First-principles data

According to r2SCAN meta-GGA, MgRh3In2 (P-3m1) has a compression modulus of 160 GPa.

According to r2SCAN meta-GGA, Pd₂Ag₈Au (No. 12) has a formation energy of -0.1 eV/atom.

According to r2SCAN meta-GGA, Y6C2NSe3 (C2/m) has an interband ε_2 at 0.5 eV of 0.68, an interband ε_2 at 0.75 eV of 0.19, an interband ε_2 at 1 eV of 0.06, an interband ε_2 at 1.25 eV of 0.03, an interband ε_2 at 1.5 eV of 0.20 and an interband ε_2 at 2 eV of 4.8.

At the r2SCAN+rVV10 level, C₁₃H₈BrNOS (No. 4) shows a mean atomic volume of 11 Å3/atom.

At the r2SCAN+rVV10 shifted to the HSE06 gap level, C8H7KS2 (P21/c) shows a long-wavelength refractive index of 1.89, a clamped-ion dielectric permittivity ε(∞) of 3.58, a refractive index n (λ = 589 nm) of 2.00, a birefringence in the long-wavelength limit of 0.253, a birefringence value (Δn) at λ = 589 nm of 0.325 and a V_d of 8.8.

According to r2SCAN meta-GGA, Sc₁₂Co₆Bi (No. 204) has a mean atomic volume of 19 Å3/atom.

At the r2SCAN+rVV10 level, Sc₂Te₃ (No. 166) shows a distance to the convex hull of 58 meV per atom, a cohesive energy of the solid of 4.57 eV/atom, a D_calc of 5.24 g/cm3 and a DFT+SOC formation energy of -1.375 eV/atom. Experiment gives Sc2Te3 (hexagonal) a density of 5.29 g/cm³ (298 K). Experiment gives Sc2Te3 (phase not stated) a cohesive energy of 4.38 eV per atom (heats of formation).

According to r2SCAN meta-GGA, Tl₃AcOs₂O₉ (No. 164) has a magnetic moment of 0.0 μ_B/atom.

At the r2SCAN meta-GGA level, Cs₂TcF₆ (No. 164) shows a magnitude of the Tc quadrupole coupling constant of 5.16 MHz, a highest NQR transition frequency for Tc of 0.860 MHz, a main component V_zz of the EFG tensor at F of 10.5 ×10²¹ V/m² and an EFG asymmetry parameter η at the F site of 0.06.

At the r2SCAN meta-GGA level, Sr2PdCu3Ge4 (P-4m2) shows a ρλ product along the least favorable axis of 28.8 ×10⁻¹⁶ Ω m².

At the r2SCAN meta-GGA level, KPtF₆ (No. 148) shows a real part of the dielectric function at 633 nm of 4.1 and an imaginary dielectric function ε_2(633 nm) of 0.75.

At the r2SCAN meta-GGA level, ZrPd₇Al₂ (No. 139) shows a formation energy of -0.7 eV/atom.

At the r2SCAN+rVV10 level, La₈Bi₅As (No. 82) shows a saturation magnetization of 0.098 T and a P(E_F) of -24 %.

At the r2SCAN meta-GGA level, Sr₂Au₆InGa (No. 12) shows a reflectivity (450 nm) of 67 %, a reflectivity (550 nm) of 61 %, a reflectivity (633 nm) of 68 % and a reflectivity (650 nm) of 70 %.

According to r2SCAN+rVV10, C₁₇H₁₄AgClN₂O₅ (No. 11) has a main component V_zz of the EFG tensor at Ag of -22.6 ×10²¹ V/m², an EFG asymmetry parameter η at the Ag site of 0.50, a main component V_zz of the EFG tensor at N of -6.09 ×10²¹ V/m², an EFG asymmetry parameter η at the N site of 0.19, a magnitude of the N quadrupole coupling constant of 3.01 MHz and a highest NQR transition frequency for N of 2.40 MHz.

At the r2SCAN meta-GGA level, YScRhZn (No. 216) shows an occupation n_4d per Y atom of 2.4, an yttrium 4d band centre (filled states only, Fermi level at zero) of -2.18 eV, an occupation n_3d per Sc atom of 1.8, a scandium 3d band centre (filled states only, Fermi level at zero) of -1.86 eV, an occupation n_4d per Rh atom of 8.4 and a rhodium 4d band centre (filled states only, Fermi level at zero) of -2.49 eV.

At the r2SCAN+U level, K₂LiCoF₆ (No. 71) shows a formation energy of -2.8 eV/atom.

At the r2SCAN meta-GGA level, Rh₂PtSn₂ (No. 36) shows an interband ε_2 at 0.5 eV of 61, an interband ε_2 at 0.75 eV of 35, an interband ε_2 at 1 eV of 29, an interband ε_2 at 1.25 eV of 28, an interband ε_2 at 1.5 eV of 23 and an interband ε_2 at 2 eV of 21.

According to r2SCAN meta-GGA, La₂Rh₃Zn (No. 166) (remark: metallic, and in good metals electrons carry most of the heat) has a carrier thermal conductivity at room temperature according to the Wiedemann–Franz law of 22 W/m-K, a bulk-to-shear modulus ratio of 3.28, a longitudinal acoustic velocity of 4.15 km s⁻¹, a speed of sound (transverse waves) of 1.93 km s⁻¹, an average speed of sound of 2.17 km s⁻¹, a Debye characteristic temperature of 243 K and a glass limit of κ_lat of 0.63 W/m-K.

According to r2SCAN+rVV10, IrIn3F (Cmmm) has a reflectivity (450 nm) of 25 %, a reflectivity (550 nm) of 15 %, a reflectivity (633 nm) of 20 % and a reflectivity (650 nm) of 23 %.

According to r2SCAN meta-GGA, TmMgIn (No. 189) has an optical absorption per unit volume of a small spherical particle in water between 400 and 700 nm of 15 μm²/μm³ and an optical absorption per unit volume of a small spherical particle in water between 700 and 1350 nm of 3.2 μm²/μm³.

At the r2SCAN meta-GGA level, TiTa5C4 (C2/m) shows an interband ε_2 at 3 eV of 17 and an interband ε_2 at 5 eV of 11.

According to r2SCAN+U, U₂Ta₆O₁₉ (No. 63) has an n-type DOS effective mass of 2.8 mₑ, a CB effective density of states at room temperature of 1.2e+20 cm^-3, an energy offset of the next same-spin conduction band of 0.00 eV, a separation between E_c↑ and E_c↓ of 0.11 eV, an effective mass of a hole (m*_h) of 31 mₑ and an effective hole mass for density of states calculations of 10 mₑ.

According to r2SCAN+rVV10, Rb₂Sb₄S₇ (No. 2) has an effective mass of holes at 9° to the b-axis of 2.3 mₑ, a hole eff. mass (21° from bc-plane normal) of 9.9 mₑ and a m*_h (13° off [101]) of 10 mₑ.